Relaxed structures from a DFT study of these cases:
- an N vacancy with added H near the interface of SiO2 on the polar faces of GaN
- an N vacancy near the interface of SiO2 on the polar faces of GaN

They can include metastable forms and reference structures, such as a clean host or a free molecule. Learned potentials proposed many of the starting structures, and made any amorphous part.

A periodic cell (Ga79H7N74O73Si33, charge +1, net moment 1 μB), relaxed in r2SCAN:
266
Lattice="11.4786 0 0 -0.4415 11.4701 0 0.483 -0.349 25.1699" pbc="T T T"
N 2.32 8.833 0.436
N 8.475 7.186 0.501
N 4.603 11.093 0.604
N 9.408 4.162 0.687
N 3.242 5.72 0.736
N 0.131 6.468 0.708
N 5.421 7.981 0.701
N 1.911 0.447 0.846
N 1.032 3.451 0.843
N 6.269 4.861 0.758
N 10.729 9.546 0.819
N 7.741 10.324 0.839
N 10.339 1.162 0.889
N 7.216 1.901 0.895
N 4.13 2.708 0.977
Ga 8.042 5.413 1.229
Ga 10.268 7.721 1.242
Ga 4.085 9.326 1.217
Ga 11.147 4.726 1.345
Ga 1.891 7.054 1.257
Ga 7.21 8.522 1.319
Ga 1.047 10.077 1.309
Ga 6.774 0.078 1.358
Ga 3.736 0.867 1.35
Ga 9.007 2.407 1.404
Ga 2.778 3.981 1.44
Ga 5.017 6.177 1.387
Ga 0.583 1.685 1.487
Ga 5.902 3.161 1.515
Ga 9.472 10.868 1.481
N 8.102 5.472 3.238
N 1.904 7.04 3.244
N 10.257 7.763 3.239
N 4.104 9.289 3.23
N 6.767 0.071 3.319
N 3.703 0.886 3.343
N 11.168 4.71 3.307
N 7.19 8.498 3.279
N 1.034 10.065 3.279
N 0.603 1.662 3.411
N 8.985 2.41 3.36
N 2.781 3.966 3.374
N 5.016 6.202 3.366
N 9.427 10.821 3.409
N 5.904 3.151 3.455
Ga 7.238 1.836 3.934
Ga 9.408 4.205 3.936
Ga 6.386 4.946 3.93
Ga 0.123 6.511 3.894
Ga 8.519 7.242 3.926
Ga 5.419 8.019 3.938
Ga 2.352 8.808 3.93
Ga 10.757 9.526 3.942
Ga 1.933 0.369 3.966
Ga 10.315 1.14 4.009
Ga 4.1 2.677 4.01
Ga 1.009 3.457 3.987
Ga 3.203 5.763 3.951
Ga 7.651 10.273 3.957
Ga 4.558 11.058 3.952
N 1.936 0.398 5.924
N 7.335 1.705 5.864
N 0.97 3.449 5.92
N 9.384 4.2 5.89
N 3.115 5.795 5.89
N 0.084 6.518 5.87
N 8.469 7.214 5.894
N 5.399 8.003 5.922
N 2.337 8.839 5.896
N 10.753 9.537 5.899
N 7.654 10.234 5.918
N 4.556 11.081 5.922
N 10.316 1.123 5.959
N 4.104 2.774 5.962
H 6.564 2.27 6.204
Ga 9.006 2.417 6.536
Ga 11.143 4.731 6.535
Ga 1.831 7.077 6.518
Ga 10.242 7.779 6.54
Ga 9.42 10.788 6.546
Ga 6.776 -0.006 6.581
Ga 3.698 0.932 6.566
Ga 0.609 1.656 6.571
Ga 2.679 4.019 6.567
Ga 8.058 5.435 6.556
Ga 7.171 8.486 6.592
Ga 4.087 9.314 6.588
Ga 1.017 10.099 6.582
Ga 5.538 3.949 6.654
Ga 4.814 6.32 6.681
N 8.909 2.458 8.448
N 1.897 7.067 8.445
N 6.75 0.145 8.519
N 3.64 0.931 8.511
N 0.595 1.677 8.524
N 5.824 3.309 8.476
N 2.687 4.035 8.508
N 11.115 4.724 8.473
N 7.989 5.511 8.524
N 10.234 7.805 8.49
N 9.421 10.812 8.492
N 4.937 6.332 8.634
N 7.171 8.564 8.55
N 4.105 9.34 8.556
N 1.002 10.109 8.559
Ga 10.258 1.172 9.019
Ga 0.13 6.532 9.013
Ga 7.138 1.976 9.089
Ga 4.027 2.756 9.07
Ga 9.346 4.226 9.125
Ga 4.528 11.152 9.143
Ga 1.899 0.413 9.241
Ga 0.947 3.465 9.205
Ga 3.158 5.794 9.234
Ga 8.487 7.291 9.202
Ga 2.316 8.813 9.167
Ga 10.734 9.55 9.218
Ga 7.667 10.35 9.181
Ga 6.237 5.036 9.31
Ga 5.435 8.08 9.265
N 10.213 1.196 10.889
N 0.204 6.536 10.873
N 7.098 1.979 11.045
N 3.972 2.786 10.95
N 9.328 4.225 11.057
N 3.191 5.781 11.148
N 2.356 8.815 11.112
N 7.725 10.382 11.119
N 4.516 11.174 11.118
N 0.873 3.442 11.219
N 8.485 7.279 11.175
N 1.915 0.427 11.29
N 6.195 4.982 11.288
N 5.461 8.084 11.272
N 10.773 9.5 11.257
Ga 4.102 9.372 11.535
Ga 11.08 4.857 11.611
Ga 6.785 0.182 11.699
Ga 0.409 1.583 11.726
Ga 8.898 2.429 11.652
Ga 5.703 3.136 11.742
Ga 10.327 7.607 11.684
Ga 9.521 10.923 11.687
Ga 3.733 1.074 11.754
Ga 2.69 4.008 11.82
Ga 8.003 5.466 11.794
Ga 1.86 7.022 11.822
Ga 7.257 8.636 11.906
Ga 1.077 10.056 11.936
Ga 4.886 6.293 11.997
O 10.601 6.062 13.052
O 10.962 0.366 13.179
O 4.878 2.062 13.206
H 2.698 3.907 13.34
H 1.623 6.968 13.325
O 6.644 -0.154 13.436
O 8.921 2.01 13.415
O 8.17 5.311 13.577
O 7.421 8.953 13.691
O 1.467 9.801 13.676
O 4.798 6.381 13.815
Si 9.816 0.96 14.25
Si 9.593 5.596 14.258
Si 7.079 10.376 14.405
O 8.505 11.143 14.733
Si 4.961 2.443 14.818
O 6.06 3.655 14.866
O 3.156 8.093 14.902
O 10.146 4.266 14.959
Si 2.39 9.518 14.955
O 3.561 10.657 14.951
Si 3.923 6.689 15.143
O 3.51 2.928 15.333
O 2.811 5.5 15.338
O 9.621 6.848 15.28
O 10.572 1.705 15.463
O 5.441 1.215 15.739
O 0.982 3.514 15.691
O 6.113 10.259 15.713
Si 10.893 3.226 15.943
Si 2.493 4.032 15.946
O 7.369 5.862 16.033
Si 4.746 11.096 15.979
Si 6.776 4.333 16.162
O 1.551 9.597 16.318
Si 8.519 6.963 16.447
O 4.777 6.81 16.553
O 7.903 3.312 16.7
O 8.191 8.541 16.664
O 10.511 9.883 16.855
O 5.616 4.46 17.293
O 10.347 3.371 17.476
O 2.633 4.104 17.531
Si 0.5 9.6 17.519
Si 9.034 9.664 17.495
O 4.236 10.817 17.485
O 8.123 10.988 17.682
Si 5.267 5.947 17.863
O 9.118 6.482 17.871
Si 8.815 3.216 18.048
O 0.531 8.163 18.29
O 0.911 10.79 18.559
O 6.601 6.444 18.688
O 8.572 1.832 18.826
Si 2.752 4.864 18.934
O 4.064 5.822 18.929
Si 4.884 -0.175 19.019
Si 8.017 0.326 18.994
O 9.395 9.211 19.016
O 6.427 0.276 19.146
O 8.347 4.373 19.093
Si 8.133 5.982 19.062
O 1.459 5.797 19.209
O 3.995 1.159 19.283
Si 0.995 7.301 19.586
O 2.915 3.659 19.98
O 4.037 10.045 19.998
Si 1.205 -0.139 20.087
O 2.271 8.049 20.237
O 1.655 1.402 20.306
Si 3.135 2.098 20.297
O 8.16 11.092 20.341
Si 9.44 10.112 20.371
O 8.597 6.63 20.46
O 10.709 11.1 20.524
O 11.235 7.146 20.643
Si 2.885 9.373 20.934
O 1.704 10.47 21.078
Si 9.775 7.368 21.29
O 9.473 8.951 21.484
O 3.979 2.182 21.675
O 5.369 0.018 22.324
O 3.273 8.916 22.458
Si 4.856 1.458 22.8
O 9.68 6.738 22.812
O 5.741 8.929 23.427
O 4.936 4.436 23.527
O 11.084 4.567 23.524
O 1.151 7.623 23.498
O 6.077 2.21 23.576
O 9.798 2.197 23.612
O 8.386 4.395 23.642
O 2.343 5.003 23.587
O 1.147 1.165 23.724
O 6.985 6.526 23.659
O 7.8 -0.273 23.816
O 4.287 6.88 23.805
O 8.319 8.605 23.825
Si 2.317 8.679 23.764
O 9.928 10.618 23.817
Ga 5.611 10.673 23.767
Ga 0.779 5.878 23.909
Si 8.543 7.022 23.926
O 1.664 10.174 23.878
O 3.73 1.011 23.955
Si 9.819 3.739 24.029
Ga 6.626 3.977 23.955
Ga 10.882 0.858 24.076
Si 3.793 5.353 24.102
Si 5.748 7.523 24.092
Si 8.461 10.137 24.234
Si 2.34 0.255 24.25
H 7.657 1.524 25.038
H 1.533 3.052 24.989
H 11.16 9.317 24.972
H 4.691 2.383 25.13

A periodic cell (Ga79H7N74O73Si33), relaxed in r2SCAN:
266
Lattice="11.4786 0 0 -0.4415 11.4701 0 0.483 -0.349 25.1699" pbc="T T T"
N 2.32 8.845 0.439
N 8.484 7.23 0.482
N 4.602 11.11 0.618
N 9.407 4.176 0.665
N 6.279 4.869 0.739
N 3.261 5.726 0.744
N 0.142 6.482 0.709
N 5.427 7.994 0.711
N 1.891 0.461 0.839
N 1.022 3.468 0.846
N 10.723 9.581 0.81
N 7.728 10.359 0.842
N 10.318 1.196 0.901
N 7.209 1.913 0.88
N 4.099 2.709 0.946
Ga 8.053 5.448 1.212
Ga 10.285 7.75 1.226
Ga 4.087 9.339 1.227
Ga 1.907 7.057 1.272
Ga 7.213 8.552 1.329
Ga 1.042 10.088 1.313
Ga 6.764 0.111 1.401
Ga 3.716 0.87 1.355
Ga 8.979 2.44 1.427
Ga 2.77 3.991 1.447
Ga 11.136 4.742 1.352
Ga 5.045 6.178 1.411
Ga 0.569 1.704 1.498
Ga 5.877 3.166 1.453
Ga 9.462 10.896 1.494
N 8.2 5.588 3.147
N 10.333 7.823 3.215
N 4.098 9.313 3.232
N 3.649 0.844 3.329
N 11.17 4.731 3.308
N 1.94 7.034 3.253
N 7.201 8.554 3.286
N 1.037 10.066 3.274
N 6.745 0.129 3.361
N 0.575 1.678 3.42
N 8.931 2.46 3.382
N 5.774 3.009 3.371
N 2.769 3.967 3.375
N 5.053 6.237 3.365
N 9.417 10.859 3.418
H 5.848 3.964 3.7
Ga 9.392 4.265 3.936
Ga 0.153 6.527 3.903
Ga 8.622 7.365 3.91
Ga 2.353 8.808 3.944
Ga 1.888 0.361 3.978
Ga 10.273 1.189 4.028
Ga 3.987 2.604 4.033
Ga 0.993 3.476 4.002
Ga 3.249 5.75 3.976
Ga 5.408 8.079 3.961
Ga 10.766 9.575 3.954
Ga 7.634 10.334 3.987
Ga 4.537 11.072 3.982
Ga 7.196 1.893 4.053
Ga 6.661 5.621 4.332
N 1.86 0.371 5.928
N 0.947 3.452 5.93
N 9.358 4.26 5.889
N 3.167 5.731 5.902
N 0.119 6.532 5.875
N 8.571 7.389 5.883
N 5.421 7.922 5.934
N 2.345 8.819 5.904
N 10.751 9.592 5.904
N 7.593 10.356 5.938
N 4.527 11.05 5.942
N 10.233 1.179 5.972
N 7.079 2.023 5.973
N 3.988 2.636 5.96
Ga 8.879 2.481 6.541
Ga 11.127 4.744 6.532
Ga 8.047 5.583 6.452
Ga 1.899 7.031 6.518
Ga 6.711 0.183 6.584
Ga 3.619 0.851 6.582
Ga 0.553 1.664 6.572
Ga 5.689 3.404 6.632
Ga 2.695 3.964 6.572
Ga 10.305 7.831 6.555
Ga 7.163 8.554 6.573
Ga 4.12 9.244 6.596
Ga 1.013 10.079 6.594
Ga 9.386 10.828 6.551
Ga 4.964 5.993 6.653
N 1.907 7.032 8.446
N 6.735 0.13 8.537
N 3.609 0.878 8.531
N 0.574 1.654 8.528
N 8.884 2.447 8.466
N 2.678 3.992 8.517
N 11.105 4.711 8.473
N 7.967 5.505 8.455
N 10.245 7.793 8.502
N 7.168 8.552 8.537
N 9.409 10.803 8.5
N 5.797 3.191 8.585
N 4.948 6.26 8.609
N 4.105 9.298 8.565
N 0.994 10.075 8.569
Ga 10.233 1.169 9.02
Ga 0.137 6.512 9.007
Ga 4.001 2.704 9.104
Ga 9.319 4.226 9.093
Ga 4.519 11.115 9.144
Ga 1.873 0.382 9.246
Ga 7.132 1.934 9.151
Ga 0.933 3.446 9.196
Ga 3.173 5.752 9.217
Ga 8.477 7.267 9.17
Ga 5.436 8.013 9.223
Ga 2.314 8.779 9.162
Ga 10.721 9.538 9.221
Ga 7.647 10.332 9.17
Ga 6.227 4.961 9.261
N 10.198 1.174 10.897
N 0.201 6.511 10.869
N 3.939 2.745 10.987
N 9.312 4.206 11.039
N 7.1 1.94 11.102
N 3.186 5.746 11.142
N 2.347 8.784 11.11
N 7.712 10.353 11.119
N 4.507 11.137 11.129
N 0.857 3.416 11.218
N 8.478 7.25 11.157
N 1.895 0.393 11.297
N 6.19 4.941 11.273
N 5.46 8.04 11.25
N 10.761 9.476 11.262
Ga 4.102 9.326 11.506
Ga 11.064 4.832 11.59
Ga 6.774 0.146 11.713
Ga 0.398 1.559 11.721
Ga 8.893 2.414 11.665
Ga 5.689 3.103 11.737
Ga 10.317 7.581 11.661
Ga 9.507 10.899 11.683
Ga 3.716 1.029 11.764
Ga 2.67 3.981 11.829
Ga 7.986 5.438 11.778
Ga 1.858 6.988 11.812
Ga 7.249 8.604 11.889
Ga 1.069 10.023 11.931
Ga 4.888 6.252 11.972
O 10.601 6.028 13.045
O 10.954 0.335 13.187
O 4.872 2.028 13.225
H 1.625 6.943 13.319
O 8.942 2.009 13.436
H 2.65 3.905 13.352
O 6.641 -0.173 13.456
O 8.165 5.286 13.568
O 7.417 8.931 13.683
O 1.466 9.782 13.675
O 4.797 6.354 13.8
Si 9.589 5.57 14.244
Si 9.819 0.938 14.256
Si 7.08 10.348 14.407
O 8.501 11.123 14.745
Si 4.961 2.417 14.824
O 6.058 3.633 14.876
O 3.168 8.078 14.897
Si 2.395 9.498 14.945
O 10.137 4.25 14.972
O 3.561 10.641 14.954
Si 3.93 6.668 15.126
O 2.814 5.486 15.339
O 9.617 6.829 15.264
O 3.513 2.908 15.351
O 10.577 1.68 15.476
O 0.98 3.499 15.691
O 6.114 10.23 15.72
O 5.443 1.195 15.756
Si 10.892 3.206 15.942
Si 2.493 4.018 15.941
O 7.367 5.848 16.031
Si 4.75 11.073 15.977
Si 6.777 4.318 16.161
O 1.556 9.569 16.313
Si 8.52 6.95 16.432
O 4.785 6.793 16.54
O 7.906 3.302 16.703
O 8.197 8.53 16.651
O 10.515 9.876 16.849
O 5.623 4.446 17.3
O 10.352 3.355 17.48
O 2.624 4.099 17.528
Si 0.505 9.59 17.51
Si 9.034 9.657 17.481
O 4.235 10.79 17.484
O 8.124 10.983 17.673
Si 5.272 5.939 17.854
O 9.12 6.474 17.859
Si 8.819 3.209 18.049
O 0.528 8.159 18.293
O 0.921 10.786 18.542
O 6.604 6.438 18.683
O 8.57 1.826 18.828
Si 2.754 4.861 18.926
O 4.066 5.821 18.918
Si 4.882 -0.184 19.012
Si 8.016 0.319 18.985
O 9.389 9.203 19.003
O 6.425 0.268 19.134
O 8.355 4.37 19.092
Si 8.138 5.979 19.055
O 1.463 5.795 19.208
O 3.996 1.155 19.264
Si 0.998 7.297 19.587
O 2.921 3.657 19.971
O 4.034 10.046 20.001
Si 1.206 -0.141 20.069
O 2.275 8.047 20.233
O 1.658 1.399 20.285
Si 3.139 2.094 20.282
O 8.156 11.083 20.331
O 8.603 6.634 20.448
Si 9.441 10.111 20.354
O 10.704 11.108 20.488
O 11.24 7.138 20.642
Si 2.882 9.372 20.937
O 1.694 10.464 21.066
Si 9.778 7.371 21.285
O 9.491 8.957 21.47
O 3.984 2.174 21.656
O 5.371 0.013 22.327
O 3.27 8.918 22.457
Si 4.854 1.455 22.79
O 9.671 6.76 22.808
O 5.728 8.95 23.448
O 4.945 4.459 23.507
O 11.08 4.594 23.507
O 1.157 7.627 23.495
O 6.067 2.22 23.558
O 9.81 2.219 23.575
O 8.383 4.394 23.608
O 2.355 5.009 23.596
O 1.139 1.174 23.716
O 6.993 6.56 23.659
O 7.796 -0.239 23.802
O 4.29 6.894 23.816
Si 2.32 8.685 23.771
O 8.315 8.652 23.802
Ga 5.611 10.694 23.79
O 9.923 10.65 23.821
O 3.717 1.012 23.934
Ga 6.63 3.985 23.944
Ga 0.79 5.883 23.92
Si 8.544 7.073 23.923
O 1.665 10.181 23.87
Si 9.819 3.756 24.013
Ga 10.874 0.889 24.094
Si 3.806 5.363 24.113
Si 5.749 7.541 24.108
Si 2.327 0.263 24.247
Si 8.454 10.177 24.239
H 7.674 1.507 25.024
H 1.524 3.066 24.993
H 11.149 9.368 24.966
H 4.612 2.373 25.1

A periodic cell (Ga79H7N74O73Si33), relaxed in r2SCAN:
266
Lattice="11.4786 0 0 -0.4415 11.4701 0 0.483 -0.349 25.1699" pbc="T T T"
N 8.491 7.265 0.435
N 2.323 8.854 0.436
N 9.437 4.159 0.598
N 4.611 11.124 0.62
N 6.28 4.896 0.689
N 3.244 5.732 0.692
N 0.141 6.486 0.682
N 5.426 8.023 0.665
N 1.043 3.467 0.833
N 10.735 9.59 0.811
N 7.734 10.379 0.829
N 1.913 0.472 0.856
N 10.334 1.198 0.884
N 7.208 1.937 0.879
N 4.133 2.732 0.965
Ga 8.084 5.455 1.086
Ga 10.287 7.756 1.209
Ga 4.092 9.352 1.226
Ga 11.151 4.741 1.315
Ga 5.021 6.21 1.33
Ga 1.904 7.062 1.252
Ga 7.206 8.57 1.297
Ga 1.053 10.099 1.322
Ga 6.772 0.133 1.402
Ga 3.74 0.896 1.372
Ga 8.99 2.44 1.394
Ga 2.786 4.003 1.437
Ga 0.579 1.712 1.5
Ga 5.904 3.211 1.498
Ga 9.469 10.902 1.487
N 8.225 5.554 3.006
N 1.927 7.042 3.242
N 10.306 7.81 3.204
N 4.114 9.311 3.236
N 11.197 4.726 3.277
N 5.011 6.248 3.272
N 7.187 8.56 3.252
N 1.044 10.081 3.287
N 6.757 0.152 3.365
N 3.697 0.907 3.352
N 0.585 1.681 3.422
N 8.949 2.439 3.352
N 5.884 3.241 3.419
N 2.783 3.978 3.371
N 9.421 10.853 3.414
Ga 9.422 4.24 3.847
Ga 6.464 5.062 3.813
Ga 8.55 7.307 3.817
Ga 0.141 6.527 3.883
Ga 5.429 8.018 3.939
Ga 2.363 8.812 3.933
Ga 10.759 9.558 3.946
Ga 1.923 0.388 3.974
Ga 10.281 1.181 4.021
Ga 7.18 1.949 4.029
Ga 4.112 2.704 4.02
Ga 1.016 3.477 3.998
Ga 3.25 5.764 3.951
Ga 7.633 10.331 3.976
Ga 4.552 11.078 3.975
N 9.315 4.255 5.842
Ga 7.748 5.44 5.755
N 8.478 7.269 5.826
N 1.871 0.374 5.93
N 0.946 3.464 5.934
N 3.223 5.735 5.904
N 0.111 6.515 5.865
N 5.418 7.924 5.927
N 2.342 8.81 5.9
N 10.72 9.54 5.905
N 7.596 10.324 5.937
N 4.533 11.053 5.942
N 10.238 1.169 5.972
N 7.093 2.004 5.977
N 4.049 2.687 5.974
Ga 8.887 2.481 6.535
Ga 11.077 4.741 6.52
Ga 1.899 7.017 6.507
Ga 10.228 7.755 6.525
Ga 9.385 10.811 6.545
Ga 6.723 0.164 6.578
Ga 3.638 0.875 6.566
Ga 0.558 1.666 6.566
Ga 2.706 3.978 6.569
Ga 7.164 8.514 6.564
Ga 4.118 9.248 6.583
Ga 0.997 10.062 6.574
Ga 5.768 3.376 6.674
Ga 5.011 6.07 6.678
H 7.834 5.514 7.835
N 1.893 7.023 8.442
N 6.738 0.13 8.541
N 3.612 0.88 8.524
N 0.57 1.652 8.527
N 8.885 2.45 8.473
N 2.68 3.993 8.521
N 11.089 4.701 8.475
N 10.217 7.775 8.493
N 7.171 8.534 8.547
N 9.404 10.795 8.501
N 5.799 3.202 8.623
N 4.109 9.292 8.562
N 0.989 10.068 8.555
N 4.946 6.254 8.651
N 7.963 5.489 8.844
Ga 10.232 1.158 9.021
Ga 0.12 6.505 9.008
Ga 3.994 2.698 9.114
Ga 2.311 8.774 9.147
Ga 4.518 11.112 9.138
Ga 1.871 0.376 9.228
Ga 7.136 1.93 9.174
Ga 0.935 3.444 9.192
Ga 9.361 4.177 9.19
Ga 3.158 5.755 9.228
Ga 5.435 8.012 9.247
Ga 10.719 9.525 9.206
Ga 7.642 10.326 9.174
Ga 8.489 7.317 9.279
Ga 6.151 4.943 9.408
N 10.194 1.167 10.903
N 0.189 6.503 10.876
N 3.944 2.739 11.001
N 7.101 1.937 11.124
N 9.329 4.185 11.123
N 2.344 8.78 11.097
N 7.71 10.344 11.129
N 4.506 11.133 11.131
N 0.863 3.411 11.221
N 3.182 5.743 11.156
N 8.484 7.26 11.244
N 1.891 0.388 11.285
N 5.457 8.036 11.277
N 10.763 9.469 11.257
N 6.17 4.928 11.379
Ga 4.095 9.323 11.509
Ga 11.081 4.827 11.633
Ga 6.773 0.137 11.725
Ga 0.398 1.554 11.715
Ga 8.894 2.393 11.71
Ga 10.33 7.582 11.707
Ga 9.508 10.889 11.689
Ga 3.706 1.017 11.756
Ga 5.684 3.081 11.797
Ga 2.671 3.974 11.839
Ga 7.989 5.43 11.835
Ga 1.853 6.991 11.81
Ga 7.24 8.609 11.935
Ga 1.068 10.02 11.917
Ga 4.867 6.258 12.025
O 10.628 6.035 13.083
O 10.942 0.319 13.197
O 4.87 2.026 13.25
H 1.628 6.968 13.319
H 2.647 3.907 13.364
O 6.646 -0.172 13.471
O 8.931 1.989 13.475
O 8.187 5.282 13.618
O 7.401 8.93 13.724
O 1.479 9.794 13.66
O 4.776 6.381 13.845
Si 9.821 0.92 14.283
Si 9.615 5.572 14.281
Si 7.071 10.353 14.438
Si 4.964 2.43 14.845
O 8.499 11.113 14.781
O 6.058 3.649 14.886
O 3.133 8.091 14.94
O 10.165 4.248 14.996
Si 2.384 9.524 14.95
O 3.56 10.657 14.954
Si 3.901 6.686 15.168
O 9.629 6.835 15.295
O 3.517 2.922 15.365
O 2.792 5.494 15.367
O 10.588 1.67 15.494
O 0.99 3.481 15.732
O 6.099 10.242 15.745
O 5.446 1.209 15.776
Si 10.9 3.193 15.97
Si 2.495 4.021 15.97
O 7.349 5.882 16.042
Si 4.736 11.089 15.993
Si 6.773 4.346 16.169
O 1.53 9.632 16.303
Si 8.513 6.971 16.445
O 4.757 6.811 16.579
O 7.911 3.339 16.71
O 8.19 8.552 16.653
O 10.496 9.912 16.848
O 5.619 4.465 17.308
O 10.349 3.347 17.502
Si 0.487 9.628 17.507
Si 9.019 9.686 17.482
O 4.203 10.814 17.493
O 2.649 4.097 17.553
O 8.101 11.006 17.678
Si 5.262 5.95 17.88
O 9.108 6.493 17.871
Si 8.812 3.226 18.063
O 0.523 8.189 18.275
O 0.901 10.817 18.546
O 6.596 6.452 18.701
O 8.543 1.845 18.837
Si 2.746 4.875 18.947
Si 4.855 -0.153 19.019
Si 7.99 0.338 18.991
O 4.067 5.821 18.955
O 9.379 9.231 19.002
O 6.4 0.291 19.135
O 8.355 4.388 19.107
Si 8.131 5.996 19.068
O 1.455 5.82 19.18
O 3.975 1.19 19.27
Si 0.993 7.322 19.566
O 2.883 3.68 20.006
O 4.006 10.079 20.007
Si 1.183 -0.119 20.076
O 2.271 8.065 20.216
O 1.641 1.415 20.304
Si 3.118 2.116 20.301
O 8.127 11.095 20.335
Si 9.424 10.139 20.353
O 8.596 6.661 20.454
O 10.676 11.149 20.483
O 11.236 7.16 20.62
Si 2.859 9.39 20.936
O 1.656 10.465 21.067
Si 9.782 7.399 21.274
O 9.498 8.983 21.463
O 3.966 2.187 21.671
O 5.366 0.031 22.322
O 3.253 8.933 22.45
Si 4.851 1.469 22.795
O 9.681 6.794 22.796
O 11.08 4.614 23.444
O 5.717 8.977 23.402
O 9.846 2.215 23.502
O 4.947 4.478 23.46
O 2.35 5.036 23.531
O 1.145 7.652 23.495
O 6.067 2.232 23.554
O 8.388 4.381 23.576
O 7 6.589 23.62
O 1.165 1.191 23.725
O 7.795 -0.206 23.8
O 4.292 6.91 23.782
Si 2.315 8.7 23.772
O 8.294 8.695 23.768
Ga 5.614 10.714 23.786
O 9.93 10.663 23.808
Si 9.836 3.748 23.95
Ga 6.627 3.995 23.921
Ga 0.786 5.896 23.887
Si 8.543 7.122 23.891
O 1.672 10.2 23.88
O 3.736 1.026 23.956
Ga 10.897 0.897 24.077
Si 3.8 5.376 24.061
Si 5.748 7.568 24.064
Si 8.456 10.21 24.228
Si 2.347 0.277 24.265
H 7.643 1.538 25.023
H 1.55 3.047 24.981
H 11.167 9.378 24.966
H 4.681 2.393 25.118
